Simulation summary

Task: estimate the HISS result for a-In-Ga-Zn-O (In:Ga:Zn = 4:1:1) containing an H_i defect (mean across samples, E_F at CBM, reservoir ½H2) (remark: a learned potential made the glass; not checked against measurements).
Answer: formation energy at the most stable site (charge +1) -1.21 eV and formation energy at the most stable site (charge -1, counting only the hydride at -1) 0.29 eV

Task: estimate the r²SCAN+rVV10 result for the etch step (*O)3Si(OH) + HF(g) → (*O)3SiF + H2O(g) (HF replacing OH, with a neighbouring group of the surface as the proton's relay) on OH-covered SiO2 (101) surface (α-cristobalite model) with 4.9 (Si-O)3Si-OH groups per nm² (simulation cell with a 1.63 nm² cross-section parallel to the surface).
Answer: Bader charge of the reacting Si atom at the transition state 3.36 e and Bader charge of the reacting F atom at the transition state -0.86 e

Task: estimate the LAK on r²SCAN geometries result for an In atom (bonded to 5 O; 3.67 Å from the defect) at an O vacancy holding two H (charge 0; as two H on metals; the missing O was bonded to 3 In and 1 Ga; nearest metals Ga at 1.8 Å, In at 2.3 Å, In at 2.7 Å, In at 2.7 Å and In at 3.4 Å) in a-InGaZnO (In:Ga:Zn = 3:1:1) (remark: such values missed their lab check, which had only other elements; a learned potential made the glass).
Answer: quadrupole coupling C_Q of ¹¹⁵In -299 MHz

Q: What does PBEsol ΔSCF on r²SCAN+rVV10 geometries give for a surface Ru atom (bonded to 9 Ru, and to O and C of the adsorbate; level with the adsorbate-free surface's top heavy atom; one of 3 alike) beside intact adsorbed tricarbonyl(1,3-cyclohexadiene)ruthenium on pristine Ru(0001) (surface coverage 0.99 nm⁻²) (remark: its lab check passed, but had no case like this; at best metastable, as a reacted form is lower)?
A: The core-level Ru 3d5/2 binding energy (from the Fermi level, calibrated to one measured line) is 279.95 eV and the core-level Ru 3d5/2 binding-energy shift (relative to the substrate's own line) is -0.05 eV.

Q: What does B2GP-PLYP-D3(BJ)//ωB97X-D3(BJ) give for the gas-phase ion-pair formation e⁻ + CoCp(CO)(N2) → CoCp(N2)⁻ + CO⁺ + e⁻ (remark: not checked against measurements; the double hybrid and the other functionals disagree; a ground state's spin is unsure)?
A: The thermochemical threshold energy at 0 K is 15.94 eV.

Q: What does ωB97M-V//ωB97X-D3(BJ) give for ion-pair production in the gas phase (e + Fe(C2H4)(CO)4 → CO⁺ + Fe(C2H4)(CO)3⁻ + e) (remark: not checked against measurements; the double hybrid and the other functionals disagree)?
A: The thermochemical threshold energy at 0 K is 13.70 eV.

Task: estimate the r²SCAN+rVV10 result for one triplet O2 molecule in amorphous Si42C10O64 cell representing H-free SiOC with 9 at.% C (at one cell's bottleneck, in a ring of 7 Si and 7 O atoms, centred 2.36 Å from the nearest atom of the undisturbed glass, closest contact O to O 2.48 Å, at the transition state) (remark: the glass is a bond-switching model; the search can miss sites where the gas takes an electron or reacts).
Answer: Bader charge of the molecule -0.04 e, share of the free molecule's spin that stays on it 0.98, bond length in the molecule 1.225 Å, largest displacement of an atom of the glass 0.20 Å and strain energy of the glass 0.17 eV

Q: What does HISS give for the point defect Te_O in beta-gallium sesquioxide (space group C2/m) (O site in a shell of 3 Ga, mean radius 1.91 Å, charge states +1 and 0 with net moments of 1 μB and 0 μB respectively) (remark: one charge is never the lowest (negative U); such values missed their lab check)?
A: The vertical emission energy if radiative (electron capture at charge +1) is 1.64 eV and the vertical photoionization energy (electron release from charge 0) is 3.80 eV.

Task: estimate the DFT-r2SCAN result for Mo substituting for Al at the Σ5 (310)[001] symmetric tilt grain boundary in RuAl with the CsCl structure (Γ = 1/0.84 atoms/nm²) (remark: not checked against measurements).
Answer: Rice-Wang change in the work of separation per solute atom (negative if embrittling) (solute at its most stable site on either fracture surface) -0.19 eV, change in the work of separation per area (solute at its most stable site on either fracture surface) -0.04 J/m² and free-surface segregation energy from a substitutional site in bulk RuAl (negative if bound) (solute at its most stable site on either fracture surface) 0.23 eV

Q: What does DFT-r2SCAN give for a substrate-free layer, 0.48 nm thick, parallel to the (111) plane of cubic elemental tantalum (space group Im-3m) (5-monolayer film, J ∥ [10-1], 300 K) (remark: not checked against measurements; magnetic here, unlike the bulk, perhaps spuriously; functionals differ widely on its moments)?
A: The ballistic conductance per width is 3.76 G₀/nm, the ballistic conductance per cross-sectional area is 0.610 ×10¹⁵ S/m², the ratio to the bulk's ballistic conductance per area is 0.359, the ratio to the bulk's conductivity (at the same constant relaxation time) is 0.208 and the share of the ballistic conductance in the better-conducting spin channel is 50 %.

Task: estimate the HSE06 (relaxed in HSE06) result for one N atom replacing one O atom in amorphous In-Zn oxide (In:Zn atomic ratio 1:3) (O site, pre-defect nearest-neighbor distances 2.08 Å (In), 2.11 Å (In), 2.15 Å (Zn), 2.35 Å (In)) (remark: a learned potential made the glass; not checked against measurements, and a related check on crystals missed; one site in one model).
Answer: transition level below conduction band (+1/0) -0.44 eV, transition level below conduction band (0/-1) 0.33 eV, transition level above valence band (+1/-1) 2.23 eV, transition level above valence band (+1/0) 2.62 eV and transition level above valence band (0/-1) 1.85 eV

Q: What does a mean-field microkinetic model on rev-vdW-DF2 (worse than guessing on published processes) give for thermal-mode ALD Mo on Mo(110) (precursor: MoCl4, co-reactant: (CH3)2NNH2) (doses: 10 Pa for 2 s then 100 Pa for 10 s, with 5 s purges) (remark: this model missed its lab check; no growth of Mo; that may be false, as this functional puts deposition too far uphill)?
A: The net Mo growth per cycle (100 °C) is 0.00 atoms/nm².

Task: estimate the ωB97X-D3(BJ) result for gaseous WCl5(OEt)⁻ (doublet, anion of: pentachloro(ethoxo)tungsten).
Answer: highest Hirshfeld spin population on one Cl atom 0.06 and Hirshfeld spin population on the ethoxo ligand -0.02

Task: estimate the PBEsol ΔSCF on r²SCAN+rVV10 geometries result for a Br atom (bonded to H, and to Hf of the surface) of intact adsorbed HBr on clean m-HfO2(-111) (surface coverage 0.76 nm⁻²) (remark: its lab check passed, but had no case like this; at best metastable, as a reacted form is lower).
Answer: core-level Br 3d5/2 binding energy (from the vacuum level of the adsorbate-free surface, calibrated to one measured line) 76.80 eV

Q: What does HISS give for the O-site N dopant in a-In2O3 (site: O, original bonds: O–In 2.09 Å, O–In 2.14 Å, O–In 2.17 Å) (remark: a learned potential made the glass; not checked against measurements, and a related check on crystals missed; a single hole may be bound too weakly; one site in one model)?
A: The transition level below conduction band (+1/0) is 0.38 eV, the transition level below conduction band (0/-1) is 0.10 eV, the transition level above valence band (+1/0) is 2.50 eV and the transition level above valence band (0/-1) is 2.79 eV.

Task: estimate the one-shot HSE06 on r²SCAN+rVV10 orbitals and geometries result for a free-standing cubic (P-43m) ZrO2(111) slab with 5 cation layers (adsorbate density 4 H2O/45 Å² on each face) (remark: not checked against measurements).
Answer: energy of the crystal that it was cut from relative to the bulk monoclinic (P21/c) phase 126.6 meV per cation

Task: estimate the DFT-HSE06 result for a nearest-neighbor Ge_Al–O_N pair in wurtzite aluminium nitride (space group P63mc) (most stable configuration of each charge state) (remark: not checked against measurements).
Answer: transition level above the valence band top at a hydrostatic volume change of -1.5% (0/-2) 5.430 eV, transition level above the valence band top at a hydrostatic volume change of +1.5% (0/-2) 5.276 eV, transition level above the valence band top at -2% biaxial strain in the (001) plane (0/-2) 5.571 eV, transition level above the valence band top at +2% biaxial strain in the (001) plane (0/-2) 5.098 eV, transition level above the valence band top at -1% strain under uniaxial stress along [100] in the most favourable orientation (0/-2) 5.407 eV and transition level above the valence band top at +1% strain under uniaxial stress along [100] in the most favourable orientation (0/-2) 5.310 eV

Q: What does r²SCAN on HSE06 geometries give for the point defect Cr_Ga in monoclinic indium gallium zinc oxide (space group P2/m) (Ga and Zn ordered in rows, charge 0, spin 3/2, about Cs symmetry, nucleus: In with 6 O at 2.16 to 2.25 Å, 3.67 Å from the atom with the most spin)?
A: The quadrupole coupling eQVzz/h of ¹¹⁵In is 198 MHz and the net spin on the atom (in its Voronoi cell) is 0.003 electrons.

Q: What does scalar-relativistic Hartree-Fock give for a neutral La atom interacting with a neutral W atom in vacuum (lowest state found, E(AB) − E(A) − E(B)) (remark: not checked against measurements; lacks spin-orbit coupling, which matters here)?
A: The interaction energy (1.1 Å apart) is 205.9 eV, the interaction energy (1.2 Å apart) is 133.3 eV, the interaction energy (1.3 Å apart) is 87.12 eV, the interaction energy (1.4 Å apart) is 56.46 eV, the interaction energy (1.5 Å apart) is 36.59 eV and the interaction energy (1.6 Å apart) is 23.72 eV.

Task: estimate the DFT-HSE06 result for V_O in TiN(001)/a-Al2O3/TiN(001) with 5.2 additional O/nm² (interface 2, a-Al2O3 side, 7.7 Å from the electrode's surface plane, site bonded to 4 Al, 8.6×10¹³ /cm²) (remark: one site in one model; only metastable here; includes a wider rearrangement of the stack; a lone defect's would differ; not checked against measurements).
Answer: formation energy at the electrode's Fermi level (against O2 molecules) 4.23 eV, scavenging energy to move this site's O into the electrode (negative if favourable) (between the electrode's inner atoms) 5.97 eV and scavenging energy to move this site's O into the electrode (negative if favourable) (in a vacancy of N that the electrode already has) -0.23 eV

Q: What does r²SCAN-D4/SMD//B3LYP-D4 give for Si–C bond cleavage in the low-k organosilicate cluster model Si(OSiH3)3–CH3 by F⁻ with NH4⁺ in aqueous solution (with 3 extra waters treated explicitly, 1 mol L⁻¹ preassembled etchant, via an associative path other than the lowest path identified) (remark: this method missed its lab check)?
A: The Gibbs energy barrier at 25 °C (largest rise from the reactants or any minimum reached first) is 169.2 kJ/mol.

Q: What does transition-state theory on rev-vdW-DF2//r²SCAN+rVV10 give for Mo(CO)6 adsorbed on a full inhibitor layer of butylphosphonic acid (bound by BuPO3H2 + OH* → PC4H10O3* + H2O; 5.4 per nm²), less one molecule per cell, on amorphous Al2O3 with 7.2 OH per 100 Å² of surface (cell footprint 1.11 nm²) (remark: not checked against measurements; one patch of a glass that a learned potential made; the reference layer relaxed to a lower form; the slab has a lower form; with estimated vibrations)?
A: The Arrhenius activation energy of molecular desorption (250 °C) is 0.37 eV, the log10 of the rate constant of molecular desorption in s⁻¹ (150 °C) is 11.9 and the log10 of the rate constant of molecular desorption in s⁻¹ (250 °C) is 12.8.

Task: estimate the DD-PBE0 on HSE06 geometries result for a nearest-neighbor Al_Ti–V_O pair in rutile titanium(IV) oxide (space group P42/mnm) (charge +2, spin 1/2, about C1 symmetry, nucleus: Ti with 6 O at 1.86 to 2.08 Å, 4.31 Å from the atom with the most spin).
Answer: isotropic ⁴⁷Ti hyperfine coupling a -1.50 MHz, axial ⁴⁷Ti hyperfine coupling b (A∥ = a + 2b) -0.27 MHz, quadrupole coupling eQVzz/h of ⁴⁷Ti -14.6 MHz and net spin on the atom (in its Voronoi cell) 0.002 electrons

Q: What does HSE06 band edges on the r²SCAN+rVV10 line-up give for a shorted capacitor of polar (Pca21) HfO2 (111) between N-ended MoN(0001) electrodes (6 cation planes thick, NiAs-type MoN strained to fit the film, abrupt single-domain model, polarization counted from cubic fluorite) (remark: this method missed its lab check; the electrode is strained by up to 5.9%; an electrode reconstructed)?
A: The electron barrier (interface that the polarization points away from) is 3.85 eV, the electron barrier (interface that the polarization points toward) is 3.60 eV, the hole barrier (interface that the polarization points away from) is 2.24 eV and the hole barrier (interface that the polarization points toward) is 2.48 eV.